DFT results

Calculations on Tl2Na3I5 [R-3m] with r2SCAN+rVV10 yield an average net Bader charge per Na atom of 0.87 e, an average net Bader charge per Tl atom of 0.59 e and an average net Bader charge per I atom of -0.76 e.
With DFT-r2SCAN, we obtain for Al5InSr3Ba2 [P-6m2] an electron occupation of the 5p subshell per barium atom of 6.0, a barium 5p band centre (filled states only, Fermi level at zero) of -14.17 eV, an electron occupation of the 5s subshell per indium atom of 1.6, an indium 5s band centre (filled states only, Fermi level at zero) of -4.82 eV, an electron occupation of the 5p subshell per indium atom of 3.4 and an indium 5p band centre (filled states only, Fermi level at zero) of -0.59 eV.
Calculations on NpRbBr6 [C2/m] with r2SCAN+rVV10 yield a Br 4p-band center vs. VBM (occupied states) of -1.83 eV.
Calculations on Al5GaCo6 [Cmmm] with DFT-r2SCAN yield a magnetic moment of 0.00 Bohr magnetons per atom.
Calculations on ReBa2CsO6 [R-3] with DFT-r2SCAN yield an effective mass of electrons of 1.40 m_e.
With DFT-r2SCAN, we obtain for Ni8Zr [I4/mmm] a magnetization of 0.38 T and a spin polarization at EF of -72 %.
With DFT-r2SCAN, we obtain for In3ZnSc5 [P63/mcm] (remark: metallic, and in good metals electrons carry most of the heat) a Pugh's ratio B/G of 1.48, a P-wave velocity VP of 5.11 km/s, a S-wave velocity VS of 3.05 km/s, an average sound velocity of 3.37 km/s, a T_Debye of 357 K and a minimal lattice thermal conductivity (k_min) of 0.79 W m-1 K-1.
Calculations on CuCa2GeSi2 [Fmmm] with DFT-r2SCAN yield a λ_dip (reflectance) of 390 nm and a reflectivity at the dip wavelength of 42 %.